First-principles data

Formula	Space group	Case	Functional	Remark	Result	measured
Na3H2At	I4/mmm, No. 139	+2% equibiaxial strain in (001)	PBEsol	without LO-TO splitting	highest zone-center phonon frequency 767 cm⁻¹	-
PtNi5	P-6m2, No. 187	(0001) in-plane biaxial strain of +1.5%, no out-of-plane cell relaxation	HSE06	doubtful; without LO-TO splitting	highest zone-center phonon frequency 257 cm⁻¹	-
TiRuCu2	P4/mmm, No. 123	-	MACE-MPA-0 (machine-learned potential)	-	shear modulus (Hill average) 49.90 GPa; Young's modulus (Hill average) 137.8 GPa; elastic constant C11 233.0 GPa; elastic constant C12 217.2 GPa; elastic constant C13 154.4 GPa; elastic constant C33 224.9 GPa	-
Ta4Ni7Ir	C2/m, No. 12	-	PBEsol	-	density of states within about 0.4 eV of the Fermi level 0.976 states/eV per atom; shear modulus (Hill average) 84.33 GPa; Young's modulus (Hill average) 226.7 GPa; highest zone-centre vibration of the computed cell 252.1 cm⁻¹; energy of mixing from TaIr2 and TaNi2 in the Cmmm structure -16.02 meV/atom; Poisson's ratio (Hill average) 0.344	-
TiMo3Si2	Fmm2, No. 42	-	PET-MAD-S 1.6 (machine-learned potential)	-	formation energy -0.5 eV per atom	-
Cr3Si-type Nb3Rh	-	-2% equibiaxial strain in (111)	r²SCAN	without LO-TO splitting	highest zone-center phonon frequency 301 cm⁻¹	-
MnAu4	I4/m, No. 87	-	PBEsol+SOC	-	net magnetic moment 0.8 μB per atom	saturation moment per atom = 0.83 μB (Ni4Mo type, extrapolated to 0 K)
ZrW2S5Se	Cm, No. 8	(001) in-plane biaxial strain of +2.25%, no out-of-plane cell relaxation	rVV10	without LO-TO splitting	highest zone-center phonon frequency 397 cm⁻¹	-